## SrMgF4 in Cmc21, F vacancy, site 4a at 0 0.47 0.39
r²SCAN with HSE06 band edges results
N$_{unpaired}$ (q = +1): 0.00
N$_{unpaired}$ (q = 0): 1
N$_{unpaired}$ (q = -1): 0.00

## CoSbS in Pbca, Co vacancy
r²SCAN with HSE06 band edges results
remark: further charges may be stable
N$_{unpaired}$ (q = 0): 1
N$_{unpaired}$ (q = -1): 0.00

## Ba$_3$Al$_4$O$_9$ in #2, aluminum self-interstitial (Al$_\text{i}$)
r²SCAN with HSE06 band edges results
remark: further charges may be stable
N$_{unpaired}$ (q = +3): 0.00
N$_{unpaired}$ (q = +2): 1
N$_{unpaired}$ (q = +1): 0.00

## Sr6Al7O16F in I-42d, La on Sr's site, site 8c at 0 0 0.3
r²SCAN with HSE06 band edges results
remark: further charges may be stable
N$_{unpaired}$ (q = +1): 0.00
N$_{unpaired}$ (q = 0): 1